one-shot HSE06 on r2SCAN+rVV10 orbitals and geometries predicts that an isolated slab with 5 metal-atom layers built from bulk Fm-3m HfO2 in the (110) orientation (bare, held to its symmetry) (remark: this method missed its lab check; keeps its phase only while its symmetry is held; the k-mesh can miss a band edge) has an average bulk-referenced IP of the two surfaces of 6.30 eV. HSE06 on r2SCAN+rVV10 geometries gives a free-standing (11-20) film of 8 cation layers cut from hexagonal (P-3m1) La2O3 (indexed on a 3.9 × 3.9 × 6.1 Å cell, bare) (remark: this method missed its lab check; the k-mesh can miss a band edge) an average bulk-referenced IP of the two surfaces of 4.94 eV. HSE06 on r2SCAN+rVV10 geometries predicts that a vacuum-separated Hf0.5Zr0.5O2 (010) slab containing 6 cation layers and constructed from the monoclinic structure (space group P21/c) (Hf and Zr in alternate planes, with 2 × (O replaced by 2 F) on each face per 27 Å² cell) (remark: this method missed its lab check; the k-mesh can miss a band edge) has an average bulk-referenced IP of the two surfaces of 9.89 eV. r2SCAN+rVV10 gives a vacuum-separated ZrO2 (001) slab containing 2 cation layers and constructed from the monoclinic structure (space group P21/c) (bare) (remark: not checked against measurements; it may have no barrier to the lower form; only metastable; the k-mesh can miss a band edge) an IP (average of both sides) of 7.13 eV, an electron affinity referenced to the mean vacuum level of the two surfaces of 3.31 eV and a computed energy band gap (counting any surface states) of 3.8 eV. one-shot HSE06 on r2SCAN+rVV10 orbitals and geometries predicts that an isolated TiO2(101) slab of 4 cation layers cleaved from bulk anatase (I41/amd) (at +2% biaxial strain, bare) (remark: not checked against measurements; the k-mesh can miss a band edge) has an IP (average of both sides) of 8.44 eV. one-shot HSE06 on r2SCAN+rVV10 orbitals and geometries predicts that the 10-cation-layer free-standing (11-20) slab of hexagonal wurtzite AlN (P63mc) (with 1 H2O taken up on each face per 27 Å² cell) (remark: this method missed its lab check; sensitive to the arrangement of H; the k-mesh can miss a band edge) has an average bulk-referenced IP of the two surfaces of 6.93 eV. r2SCAN+rVV10 predicts that an unsupported (111) thin film of fluorite-structured CeO2 (Fm-3m) with 4 cation layers (bare) (remark: the same calculation in HSE06 missed its lab check; the k-mesh can miss a band edge) has an average bulk-referenced IP of the two surfaces of 6.67 eV. r2SCAN+rVV10 gives the 10-cation-layer free-standing (11-20) slab of hexagonal wurtzite GaN (P63mc) (with 3 HF taken up on each face per 29 Å² cell) (remark: not checked against measurements; some molecules are loosely bound and turn easily; sensitive to the arrangement of H; the k-mesh can miss a band edge) an ionization potential (IP) at the face with the higher vacuum level of 7.85 eV, an ionisation energy on the lower-vacuum-level side of 6.59 eV, an electron affinity of the surface with the higher vacuum level of 5.18 eV, an electron affinity χ at the face with the lower vacuum level of 3.92 eV and a computed energy band gap (counting any surface states) of 2.7 eV. r2SCAN+rVV10 gives a freestanding (100)-oriented ZrO2 thin film 6 cation layers thick, cut from the ferroelectric orthorhombic Pca2_1 phase (polar axis c, 1×2 cell, bare, doped with 1 La for Zr and 1 interstitial H per 51 Å² cell, dopants in the middle layers) (remark: not checked against measurements; the k-mesh can miss a band edge) an ionization potential (IP) at the face with the higher vacuum level of 7.58 eV, an ionisation energy on the lower-vacuum-level side of 7.44 eV, an electron affinity of the surface with the higher vacuum level of 3.58 eV, an electron affinity χ at the face with the lower vacuum level of 3.43 eV and a computed energy band gap (counting any surface states) of 4.0 eV.